Calculated properties

compound  symmetry  theory  result
AlFe$_3$Nb$_2$  P6$_3$/mmc, no. 194  r2SCAN  bare Drude plasma energy 2.30 eV; minimum unscreened plasma energy over polarizations 2.15 eV; lowest plasmon energy 7.72 eV; plasmonic figure of merit −ε′/ε″ at 633 nm 0.07; solar absorptance of an opaque sample 38 %; visible light transmission (VLT) through a 10 nm film 18 %
AlGaRh  I4mm, no. 107  r2SCAN  bare Drude plasma energy 4.81 eV; minimum unscreened plasma energy over polarizations 4.35 eV; lowest plasmon energy 1.01 eV; interband absorption onset energy 1.01 eV; width of the transparency window above the plasmon 0.00 eV; solar absorptance of an opaque sample 54 %
Ru$_2$Zr$_3$Si$_4$  C2/m, no. 12  r2SCAN  bare Drude plasma energy 3.07 eV; minimum unscreened plasma energy over polarizations 2.09 eV; lowest plasmon energy 19.25 eV; solar absorptance of an opaque sample 46 %; visible light transmission (VLT) through a 10 nm film 24 %; spectral extent of optical hyperbolicity 0.00 eV
Y$_2$B$_4$C  Immm, no. 71  r2SCAN  bare Drude plasma energy 4.39 eV; minimum unscreened plasma energy over polarizations 3.72 eV; lowest plasmon energy 18.00 eV; plasmonic figure of merit −ε′/ε″ at 633 nm 0.11; solar absorptance of an opaque sample 50 %; visible light transmission (VLT) through a 10 nm film 42 %
Y4P3Se  I4/mmm  r2SCAN  bare Drude plasma energy 3.90 eV; minimum unscreened plasma energy over polarizations 3.74 eV; lowest plasmon energy 1.24 eV; width of the transparency window above the plasmon 0.35 eV; solar absorptance of an opaque sample 62 %; visible light transmission (VLT) through a 10 nm film 53 %
ZnRh$_4$Fe$_3$  R$\bar{3}$m, no. 166  r2SCAN  bare Drude plasma energy 4.51 eV; minimum unscreened plasma energy over polarizations 4.42 eV; solar absorptance of an opaque sample 41 %; visible light transmission (VLT) through a 10 nm film 14 %; spectral extent of optical hyperbolicity 0.00 eV; mean interband ε″ (800–2500 nm) 24
GaAuAg$_2$  P4/mmm, no. 123  r2SCAN  bare Drude plasma energy 8.25 eV; minimum unscreened plasma energy over polarizations 7.87 eV; plasmonic figure of merit −ε′/ε″ at 633 nm 1.8; solar absorptance of an opaque sample 19 %; visible light transmission (VLT) through a 10 nm film 32 %; spectral extent of optical hyperbolicity 0.00 eV
SnCa$_2$Ge$_2$  P4/mbm, no. 127  r2SCAN  bare Drude plasma energy 4.13 eV; minimum unscreened plasma energy over polarizations 3.23 eV; lowest plasmon energy 13.54 eV; plasmonic figure of merit −ε′/ε″ at 633 nm 0.11; solar absorptance of an opaque sample 44 %; visible light transmission (VLT) through a 10 nm film 22 %
ScYP$_2$  R$\bar{3}$m, no. 166  r2SCAN  bare Drude plasma energy 2.26 eV; lowest plasmon energy 0.57 eV; width of the transparency window above the plasmon 0.27 eV; solar absorptance of an opaque sample 61 %; visible light transmission (VLT) through a 10 nm film 36 %; spectral extent of optical hyperbolicity 0.00 eV
AgSeS  P2/m, no. 10  r2SCAN  bare Drude plasma energy 4.54 eV; minimum unscreened plasma energy over polarizations 4.09 eV; lowest plasmon energy 1.94 eV; width of the transparency window above the plasmon 0.00 eV; solar absorptance of an opaque sample 51 %; visible light transmission (VLT) through a 10 nm film 81 %
Ga$_7$Cu$_2$Ca$_3$  R$\bar{3}$m, no. 166  r2SCAN  bare Drude plasma energy 5.52 eV; minimum unscreened plasma energy over polarizations 4.33 eV; lowest plasmon energy 13.26 eV; plasmonic figure of merit −ε′/ε″ at 633 nm 0.57; solar absorptance of an opaque sample 31 %; visible light transmission (VLT) through a 10 nm film 24 %
Mg8Ga3Sn2  Cmmm  r2SCAN  bare Drude plasma energy 3.08 eV; minimum unscreened plasma energy over polarizations 2.52 eV; lowest plasmon energy 12.36 eV; solar absorptance of an opaque sample 39 %; visible light transmission (VLT) through a 10 nm film 13 %; spectral extent of optical hyperbolicity 0.00 eV
AuZn6Ga  P-1  r2SCAN  bare Drude plasma energy 7.68 eV; minimum unscreened plasma energy over polarizations 7.41 eV; lowest plasmon energy 12.18 eV; plasmonic figure of merit −ε′/ε″ at 633 nm 0.43; solar absorptance of an opaque sample 24 %; visible light transmission (VLT) through a 10 nm film 13 %
GaRu$_2$  I4/mmm, no. 139  r2SCAN  bare Drude plasma energy 4.83 eV; minimum unscreened plasma energy over polarizations 4.27 eV; lowest plasmon energy 14.60 eV; solar absorptance of an opaque sample 37 %; visible light transmission (VLT) through a 10 nm film 13 %; spectral extent of optical hyperbolicity 0.00 eV
LaNiCuSn2  P4/nmm  r2SCAN  bare Drude plasma energy 4.32 eV; minimum unscreened plasma energy over polarizations 3.36 eV; lowest plasmon energy 13.02 eV; plasmonic figure of merit −ε′/ε″ at 633 nm 0.27; solar absorptance of an opaque sample 42 %; visible light transmission (VLT) through a 10 nm film 33 %
Zn$_4$HfSc$_3$  P4/mmm, no. 123  r2SCAN  bare Drude plasma energy 3.56 eV; minimum unscreened plasma energy over polarizations 2.73 eV; lowest plasmon energy 13.83 eV; solar absorptance of an opaque sample 48 %; visible light transmission (VLT) through a 10 nm film 24 %; spectral extent of optical hyperbolicity 0.00 eV
Cu$_3$PdCa$_2$As$_4$  P$\bar{4}$m2, no. 115  r2SCAN  bare Drude plasma energy 4.27 eV; minimum unscreened plasma energy over polarizations 3.41 eV; lowest plasmon energy 15.06 eV; plasmonic figure of merit −ε′/ε″ at 633 nm 0.15; solar absorptance of an opaque sample 42 %; visible light transmission (VLT) through a 10 nm film 50 %
AlGa$_3$Ag$_4$Ba$_2$  P$\bar{4}$m2, no. 115  r2SCAN  bare Drude plasma energy 4.29 eV; minimum unscreened plasma energy over polarizations 2.79 eV; lowest plasmon energy 9.76 eV; plasmonic figure of merit −ε′/ε″ at 633 nm 0.86; solar absorptance of an opaque sample 32 %; visible light transmission (VLT) through a 10 nm film 34 %
Zn$_4$ZrHf$_3$  P4/mmm, no. 123  r2SCAN  bare Drude plasma energy 2.31 eV; minimum unscreened plasma energy over polarizations 2.09 eV; lowest plasmon energy 5.97 eV; solar absorptance of an opaque sample 44 %; visible light transmission (VLT) through a 10 nm film 17 %; spectral extent of optical hyperbolicity 0.00 eV
Sr2CaAu4Ga3  P-4m2  r2SCAN  bare Drude plasma energy 4.27 eV; minimum unscreened plasma energy over polarizations 3.49 eV; lowest plasmon energy 11.41 eV; plasmonic figure of merit −ε′/ε″ at 633 nm 0.75; solar absorptance of an opaque sample 34 %; visible light transmission (VLT) through a 10 nm film 33 %
PdLaP  P6$_3$/mmc, no. 194  r2SCAN  bare Drude plasma energy 1.73 eV; minimum unscreened plasma energy over polarizations 0.94 eV; lowest plasmon energy 13.85 eV; solar absorptance of an opaque sample 56 %; visible light transmission (VLT) through a 10 nm film 28 %; spectral extent of optical hyperbolicity 0.11 eV
IrPdCuGa  F-43m  r2SCAN  bare Drude plasma energy 5.43 eV; lowest plasmon energy 18.61 eV; plasmonic figure of merit −ε′/ε″ at 633 nm 0.12; solar absorptance of an opaque sample 41 %; visible light transmission (VLT) through a 10 nm film 25 %; mean interband ε″ (800–2500 nm) 28
Pt$_4$Ca$_2$Ge$_3$As  P$\bar{4}$m2, no. 115  r2SCAN  bare Drude plasma energy 4.59 eV; minimum unscreened plasma energy over polarizations 2.41 eV; lowest plasmon energy 15.31 eV; plasmonic figure of merit −ε′/ε″ at 633 nm 0.68; solar absorptance of an opaque sample 37 %; visible light transmission (VLT) through a 10 nm film 38 %
NaCl-type ThAs  -  r2SCAN+rVV10  bare Drude plasma energy 5.39 eV; lowest plasmon energy 12.41 eV; solar absorptance of an opaque sample 52 %; visible light transmission (VLT) through a 10 nm film 66 %; mean interband ε″ (800–2500 nm) 6.0
SrLa2Mg3  P4/mmm  r2SCAN  bare Drude plasma energy 2.71 eV; minimum unscreened plasma energy over polarizations 2.44 eV; lowest plasmon energy 10.00 eV; plasmonic figure of merit −ε′/ε″ at 633 nm 0.36; solar absorptance of an opaque sample 39 %; visible light transmission (VLT) through a 10 nm film 31 %
Mo3Rh2N  P4132  r2SCAN  bare Drude plasma energy 2.13 eV; lowest plasmon energy 11.53 eV; plasmonic figure of merit −ε′/ε″ at 633 nm 0.10; solar absorptance of an opaque sample 32 %; visible light transmission (VLT) through a 10 nm film 9 %; mean interband ε″ (800–2500 nm) 70
ZnLa$_2$O$_2$  I4/mmm, no. 139  r2SCAN  bare Drude plasma energy 3.44 eV; minimum unscreened plasma energy over polarizations 1.61 eV; lowest plasmon energy 2.65 eV; width of the transparency window above the plasmon 0.00 eV; solar absorptance of an opaque sample 60 %; visible light transmission (VLT) through a 10 nm film 71 %
PdRu$_3$Y$_2$  R$\bar{3}$m, no. 166  r2SCAN  bare Drude plasma energy 3.46 eV; minimum unscreened plasma energy over polarizations 1.44 eV; lowest plasmon energy 9.92 eV; plasmonic figure of merit −ε′/ε″ at 633 nm 0.31; solar absorptance of an opaque sample 33 %; visible light transmission (VLT) through a 10 nm film 14 %
Cu$_7$Mn  Fm$\bar{3}$m, no. 225  r2SCAN  bare Drude plasma energy 5.52 eV; lowest plasmon energy 10.72 eV; plasmonic figure of merit −ε′/ε″ at 633 nm 0.63; solar absorptance of an opaque sample 26 %; visible light transmission (VLT) through a 10 nm film 27 %; mean interband ε″ (800–2500 nm) 49
Pt$_4$SrBa$_2$Sb$_3$  P$\bar{4}$m2, no. 115  r2SCAN+rVV10  bare Drude plasma energy 3.26 eV; minimum unscreened plasma energy over polarizations 2.82 eV; lowest plasmon energy 12.29 eV; solar absorptance of an opaque sample 53 %; visible light transmission (VLT) through a 10 nm film 36 %; spectral extent of optical hyperbolicity 0.00 eV
CaSi  Pnma, no. 62  r2SCAN  bare Drude plasma energy 2.21 eV; minimum unscreened plasma energy over polarizations 1.64 eV; lowest plasmon energy 13.05 eV; interband absorption onset energy 0.41 eV; solar absorptance of an opaque sample 61 %; visible light transmission (VLT) through a 10 nm film 26 %
FeZrSi  P4/nmm, no. 129  r2SCAN  bare Drude plasma energy 3.55 eV; minimum unscreened plasma energy over polarizations 3.37 eV; lowest plasmon energy 18.04 eV; plasmonic figure of merit −ε′/ε″ at 633 nm 0.01; solar absorptance of an opaque sample 46 %; visible light transmission (VLT) through a 10 nm film 29 %